{"formula": "rutile GeO2", "case": "substitutional gallium impurity at the germanium site, -1 charge state, 1 × 10²⁰ defects per cm³, excluding scattering by free carriers, isotropic average", "xc": "HSE06 (partly with r2SCAN force constants) + T-matrix and Boltzmann transport", "remark": "the same calculation in r2SCAN missed its lab check on dopants that give free carriers; the defect's scattering is probably a little low", "lattice thermal conductivity κ_L at 300 K for a boundary mean free path of 20 nm [W/m-K]": 14.7, "lattice thermal conductivity κ_L at 300 K for a boundary mean free path of 100 nm [W/m-K]": 26.6, "lattice thermal conductivity κ_L at 300 K for a boundary mean free path of 1000 nm [W/m-K]": 40.8}
{"formula": "c-BN", "case": "interstitial copper, charge state -1, free-carrier scattering neglected", "xc": "PBEsol (partly with r2SCAN force constants) + T-matrix and Boltzmann transport", "remark": "the same calculation in r2SCAN missed its lab check on dopants that give free carriers; the defect's scattering is probably a little low; rough, as it's largely extrapolated to long waves; from a small supercell, whose images affect the defect strongly", "κ_L at 300 K with 1 × 10²¹ defects/cm³ [W/m-K]": 73.9}
{"formula": "4H-SiC", "sg": "P6_3mc, no. 186", "case": "interstitial iron, 4H polytype, -2 charge state, defect concentration 1×10²⁰ cm⁻³, free-carrier scattering neglected, directionally averaged", "xc": "HSE06 (partly with r2SCAN force constants) + T-matrix and Boltzmann transport", "remark": "the same calculation in r2SCAN missed its lab check on dopants that give free carriers; the defect's scattering is probably a little low; from a small supercell, whose images affect the defect strongly", "κ_L (300 K, massless defect, IFC perturbation only) [W/m-K]": 337}
{"formula": "MgO", "sg": "Fm-3m, no. 225", "case": "O vacancy, N_defect = 1e20 cm^-3, charge state +2, free-carrier scattering omitted", "xc": "r2SCAN + T-matrix and Boltzmann transport", "remark": "this method missed its lab check on dopants that give free carriers; the defect's scattering is probably a little low; a lower structure may have been missed; this charge state may not be the stable one", "lattice thermal conductivity κ_L at 300 K for a boundary mean free path of 20 nm [W/m-K]": 16.4, "lattice thermal conductivity κ_L at 300 K for a boundary mean free path of 100 nm [W/m-K]": 25.6, "lattice thermal conductivity κ_L at 300 K for a boundary mean free path of 1000 nm [W/m-K]": 34.4}
{"formula": "c-Si", "case": "substitutional bromine impurity, N_defect = 1e20 cm^-3, charge state +1, free-carrier scattering omitted", "xc": "r2SCAN + T-matrix and Boltzmann transport", "remark": "this method missed its lab check on dopants that give free carriers; rough, as its electronic state depends on the k-points", "lattice thermal conductivity κ_L at 300 K for a boundary mean free path of 20 nm [W/m-K]": 12.9, "lattice thermal conductivity κ_L at 300 K for a boundary mean free path of 100 nm [W/m-K]": 23.1, "lattice thermal conductivity κ_L at 300 K for a boundary mean free path of 1000 nm [W/m-K]": 32.8}
{"formula": "bixbyite In2O3", "sg": "Ia-3, no. 206", "case": "substitutional beryllium impurity at the indium site, In site with C2 symmetry, -1 charge state, Be off-center, free-carrier scattering neglected, defect concentration 1×10²⁰ cm⁻³", "xc": "r2SCAN + T-matrix and Boltzmann transport", "remark": "this method missed its lab check on dopants that give free carriers", "lattice thermal conductivity at 300 K with defect scattering from the mass difference only [W/m-K]": 12.8}
{"formula": "2H-AlN", "case": "interstitial oxygen, q = +1, spin 1/2, defects at 1×10²⁶ m⁻³, phonon-electron scattering omitted, mean over crystal directions", "xc": "r2SCAN + T-matrix and Boltzmann transport", "remark": "this method missed its lab check on dopants that give free carriers; the defect's scattering is probably a little low; leaves out scattering by the defect's spin or reorientation", "lattice thermal conductivity κ_L at 300 K for a boundary mean free path of 20 nm [W/m-K]": 28.9, "lattice thermal conductivity κ_L at 300 K for a boundary mean free path of 100 nm [W/m-K]": 61.0, "lattice thermal conductivity κ_L at 300 K for a boundary mean free path of 1000 nm [W/m-K]": 110}
{"formula": "wurtzite GaN", "case": "substitutional sodium impurity at the gallium site, -2 charge state, 1 × 10²⁰ defects per cm³, excluding scattering by free carriers, isotropic average", "xc": "r2SCAN + T-matrix and Boltzmann transport", "remark": "this method missed its lab check on dopants that give free carriers", "lattice thermal conductivity at 300 K with defect scattering from the mass difference only [W/m-K]": 173}
{"formula": "zinc-blende GeSi", "case": "substitutional calcium impurity at the silicon site, chemically ordered cell, 1E20 defects/cc, each of charge -2, Ca relaxes away from the substitutional site, carrier scattering of phonons omitted", "xc": "PBEsol (partly with r2SCAN force constants) + T-matrix and Boltzmann transport", "remark": "the same calculation in r2SCAN missed its lab check on dopants that give free carriers; from a small supercell, whose images affect the defect strongly; the real, disordered material conducts heat much less well; rough, as an atom is too loosely held to be harmonic", "lattice thermal conductivity κ_L at 300 K for a boundary mean free path of 20 nm [W/m-K]": 6.00, "lattice thermal conductivity κ_L at 300 K for a boundary mean free path of 100 nm [W/m-K]": 10.3, "lattice thermal conductivity κ_L at 300 K for a boundary mean free path of 1000 nm [W/m-K]": 15.6}
{"formula": "rutile SnO2", "sg": "P4_2/mnm, no. 136", "case": "substitutional platinum impurity at the tin site, uncharged defects, concentration 1×10^20 cm^-3", "xc": "HSE06 (partly with r2SCAN force constants) + T-matrix and Boltzmann transport", "remark": "the same calculation in r2SCAN missed its lab check", "lattice thermal conductivity perpendicular to the c axis at 300 K [W/m-K]": 36.8, "c-axis lattice thermal conductivity κ_L at 300 K [W/m-K]": 54.6}
{"formula": "m-ZrO2", "case": "substitutional gallium impurity at the zirconium site, charge state -1, free-carrier scattering neglected, defect concentration 1×10²⁰ cm⁻³, lattice parameters a < b < c", "xc": "HSE06 (partly with r2SCAN force constants) + T-matrix and Boltzmann transport", "remark": "the same calculation in r2SCAN missed its lab check on dopants that give free carriers; the defect's scattering is probably a little low; the host's anharmonic force constants fit less well than usual", "a-axis phonon thermal conductivity at 300 K [W/m-K]": 9.37, "phonon thermal conductivity in the b direction at 300 K [W/m-K]": 10.9, "lattice thermal conductivity perpendicular to the ab plane at 300 K [W/m-K]": 8.33}
{"formula": "β-Ga2O3", "sg": "C2/m, no. 12", "case": "substitutional arsenic impurity at the oxygen site, 3-coordinated O site next to two Ga_tet, net charge +1, [defect] = 1x10^20 cm^-3, free-carrier scattering not included, axis convention b < c < a", "xc": "PBEsol (partly with r2SCAN force constants) + T-matrix and Boltzmann transport", "remark": "the same calculation in r2SCAN missed its lab check on dopants that give free carriers; the defect's scattering is probably a little low", "a-axis phonon thermal conductivity at 300 K [W/m-K]": 9.90, "phonon thermal conductivity in the b direction at 300 K [W/m-K]": 15.5, "lattice thermal conductivity perpendicular to the ab plane at 300 K [W/m-K]": 12.8}
{"formula": "C", "sg": "Fd-3m, no. 227", "case": "interstitial arsenic, charge state +1, 2 unpaired electrons, free-carrier scattering neglected", "xc": "PBEsol (partly with r2SCAN force constants) + T-matrix and Boltzmann transport", "remark": "the same calculation in r2SCAN missed its lab check on dopants that give free carriers; leaves out scattering by the defect's spin or reorientation; rough, as it's largely extrapolated to long waves; from a small supercell, whose images affect the defect strongly", "κ_L at 300 K with 1 × 10²¹ defects/cm³ [W/m-K]": 112}
{"formula": "wurtzite InN", "sg": "P6_3mc, no. 186", "case": "substitutional germanium impurity at the indium site, +1 charge state, 1 × 10²⁰ defects per cm³, excluding scattering by free carriers, isotropic average", "xc": "HSE06 (partly with r2SCAN force constants) + T-matrix and Boltzmann transport", "remark": "the same calculation in r2SCAN missed its lab check on dopants that give free carriers; the defect's scattering is probably a little low", "lattice thermal conductivity κ_L at 300 K for a boundary mean free path of 20 nm [W/m-K]": 10.5, "lattice thermal conductivity κ_L at 300 K for a boundary mean free path of 100 nm [W/m-K]": 23.7, "lattice thermal conductivity κ_L at 300 K for a boundary mean free path of 1000 nm [W/m-K]": 47.0}
{"formula": "ZnInGaO4", "sg": "R3m, no. 160", "case": "interstitial lithium, ordered cell, defect charge +1, defect density 1e20 cm⁻³, scattering by free carriers not included", "xc": "r2SCAN + T-matrix and Boltzmann transport", "remark": "this method missed its lab check on dopants that give free carriers; the defect's scattering is probably a little low; the real, disordered material conducts heat much less well", "lattice thermal conductivity perpendicular to the c axis at 300 K [W/m-K]": 23.3, "c-axis lattice thermal conductivity κ_L at 300 K [W/m-K]": 18.3}
{"formula": "beta-Si3N4", "case": "substitutional hydrogen impurity at the nitrogen site, N site at Wyckoff 2c (C_3 axis), q = 0, H relaxed off-site, orientational average", "xc": "HSE06 (partly with r2SCAN force constants) + T-matrix and Boltzmann transport", "remark": "the same calculation in r2SCAN missed its lab check; this method makes the pure crystal's conductivity far too high; rough, as an atom is too loosely held to be harmonic", "lattice thermal conductivity at 300 K for a defect concentration of 1 × 10¹⁷ cm⁻³ [W/m-K]": 204, "phonon thermal conductivity at 300 K and a defect density of 1 × 10¹⁸ cm⁻³ [W/m-K]": 199, "κ_L at 300 K with 1 × 10¹⁹ defects/cm³ [W/m-K]": 164, "lattice thermal conductivity (LTC) with 1 × 10^20 defects/cm^3 at T = 300 K [W/m-K]": 79.1}
{"formula": "monoclinic HfO2", "sg": "P21/c", "case": "Si on Hf's site, neutral, Si relaxed off the site, averaged over directions", "xc": "r2SCAN + T-matrix and Boltzmann transport", "remark": "this method missed its lab check; the host's anharmonic force constants fit less well than usual", "lattice thermal conductivity at 300 K for a defect concentration of 1 × 10¹⁷ cm⁻³ [W/m-K]": 13.0, "phonon thermal conductivity at 300 K and a defect density of 1 × 10¹⁸ cm⁻³ [W/m-K]": 13.0, "κ_L at 300 K with 1 × 10¹⁹ defects/cm³ [W/m-K]": 12.5, "lattice thermal conductivity (LTC) with 1 × 10^20 defects/cm^3 at T = 300 K [W/m-K]": 9.70, "κ_L at 300 K with 1 × 10²¹ defects/cm³ [W/m-K]": 4.73}
{"formula": "zinc-blende InP", "sg": "F-43m", "case": "Hf on In's site, charge +1, no free-carrier scattering, 1e20 defects/cm³", "xc": "HSE06 (partly with r2SCAN force constants) + T-matrix and Boltzmann transport", "remark": "the same calculation in r2SCAN missed its lab check on dopants that give free carriers", "lattice thermal conductivity at 300 K with defect scattering from the mass difference only [W/m-K]": 39.0}
{"formula": "α-Al2O3", "case": "substitutional lead impurity at the aluminum site, N_defect = 1e20 cm^-3, charge state +1, free-carrier scattering omitted", "xc": "PBEsol (partly with r2SCAN force constants) + T-matrix and Boltzmann transport", "remark": "the same calculation in r2SCAN missed its lab check on dopants that give free carriers; the defect's scattering is probably a little low; may not be converged in the phonon mesh", "lattice thermal conductivity perpendicular to the c axis at 300 K [W/m-K]": 24.0, "c-axis lattice thermal conductivity κ_L at 300 K [W/m-K]": 24.5}
{"formula": "ZB GaAs", "case": "substitutional fluorine impurity at the arsenic site, q = +2, F relaxed off-site, no electron–phonon scattering, defect density 1e20 cm⁻³", "xc": "PBEsol (partly with r2SCAN force constants) + T-matrix and Boltzmann transport", "remark": "the same calculation in r2SCAN missed its lab check on dopants that give free carriers; the defect's scattering is probably a little low", "lattice thermal conductivity at 300 K with defect scattering from force-constant changes only [W/m-K]": 14.8}